Compound  System  Method  Remark  Initial-state O 1s binding-energy shift (relative to its element's mean in the defect-free film) [eV]  Initial-state O 1s binding-energy shift (relative to the same atom without the defect) [eV]
amorphous indium gallium zinc oxide with an atomic ratio of In:Ga:Zn = 2:1:1  O atom (of a hydroxyl; neighbours In at 2.20 Å (which has 5 O), Zn at 2.27 Å (4 O), In at 2.49 Å (6 O); H at 0.977 Å; 0.98 Å from the defect) at interstitial H (charge +1; as a hydroxyl; nearest metals Zn at 2.6 Å, In at 2.6 Å, In at 2.6 Å, Zn at 3.0 Å and Ga at 3.0 Å)  r2SCAN meta-GGA  not checked against measurements; a learned potential made the glass; without the cell's charged background, about 0.2 eV higher per unit of positive charge; with the core hole its sign may differ  1.00  1.11